{"compound": "SiO₂", "space_group": "P1", "system": "neutral Li interstitial, 24-atom cell, Si-rich", "method": "DFT (PBEsol)", "E_form [eV]": 1.1}
{"compound": "BiSbS₂I₂", "space_group": "Pmn2₁", "system": "nanosheet, 1 layer", "method": "HSE06 hybrid DFT", "calculated minimum vertical band gap [eV]": 2.407}
{"compound": "CuPt-ordered AlGaAs2", "space_group": "R3m", "method": "PET-OMat-S (machine-learned potential)", "volume per atom [Å³/atom]": 24}
{"compound": "Ti₂CN", "space_group": "P1̄", "method": "DFT (PBEsol)", "unit-cell edge length a [angstrom]": 3.004, "b-axis lattice constant [angstrom]": 5.201, "unit-cell edge length c [angstrom]": 5.204}
{"compound": "ThCr2Si2-type BaRu2As2", "space_group": "I4/mmm", "system": "(101) surface, 11.8 Å film", "method": "DFT (PBE)", "density of electronic states g(E) within roughly 0.2 eV on either side of the Fermi level [states/eV per atom]": 0.649}
{"compound": "La2PtZnGe2", "space_group": "P-6m2", "system": "neutral Ge vacancy (next to 3 Pt), 24-atom cell", "method": "AM05", "density of electronic states g(E) within roughly 0.4 eV on either side of the Fermi level [states/eV per atom]": 0.666}
{"compound": "wurtzite InN", "space_group": "P63mc", "system": "(10-10) surface, 9.2 Å film", "method": "DFT (PBEsol)", "E_vac − E_CBM [eV]": 4.9, "observed": "InN (P63mc): electron affinity 5.8 eV (approximate value)"}
{"compound": "(100)-oriented TaSiAs surface", "space_group": "P4/nmm", "system": "10.4 Å film", "method": "DFT (PBEsol)", "electron work function [eV]": 4.5}
{"compound": "Zr₂CN", "space_group": "R3̄m", "system": "O on the N site, 1 in 7", "method": "DFT (PBEsol)", "energy of substitution [eV]": -1.9}
{"compound": "(0001)-oriented α-Fe₂O₃ surface", "system": "8.8 Å film", "method": "DFT (PBEsol)", "remark": "doubtful: two programs disagree under PBEsol", "maximum atom-resolved spin moment [μB]": 2.973}
{"compound": "TiMoN₂", "space_group": "P6₃/mmc", "system": "Mn on the Ti site, 1 in 8", "method": "DFT (PBEsol)", "remark": "doubtful", "energy of substitution [eV]": 1.8}
{"compound": "KAgGeO₃", "space_group": "C2/c", "method": "SevenNet-l3i5 (machine-learned potential)", "largest normal-mode wavenumber at the simulation cell's Brillouin-zone center [cm⁻¹]": 742.1}
{"compound": "CdI2-type HfS₂", "method": "DFT-LDA", "calculated minimum vertical band gap [eV]": 1.623}
{"compound": "(100)-oriented LaIrGe₃ surface", "space_group": "I4mm", "system": "4.4 Å film", "method": "DFT (PBEsol)", "electron work function [eV]": 4.3}
{"compound": "(100)-oriented ordered Hf₀.₅Ti₀.₅Si surface", "space_group": "Pmn2₁", "system": "7.4 Å film", "method": "DFT (PBE)", "electron work function [eV]": 3.8}
{"compound": "Ge2CO2", "space_group": "I-4m2", "method": "PBE+D3(BJ)", "calculated band-gap energy [eV]": 1.4}